Computed values

[SevenNet-0 (machine-learned potential)] trigonal As1 Ga3 P1 Sb1 in P3m1, trigonal, neutral P antisite on the As site, supercell size: 24 atoms, reference: pure elements: E_form = -0.10 eV
[MACE-MPA-0+D3(BJ) (machine-learned potential)] stishovite (silicon(IV) oxide), (001) facet, 5.4 Å slab: surface energy σ = 1.23 J/m²; vs experiment: SiO2 (amorphous): mean surface energy 0.26 J/m² (296 K, total surface energy (enthalpy), heat of solution)
[PBE] orthorhombic Mn1 Nb2 Si6 in C222, orthorhombic, (001) facet, 13.1 Å slab: surface energy σ = 1.94 J/m²
[PET-OMat-S (machine-learned potential)] tetragonal Mn1 S2 Zn1 in P4/mmm, tetragonal, (110) facet, 9.8 Å slab: surface energy σ = 0.24 J/m²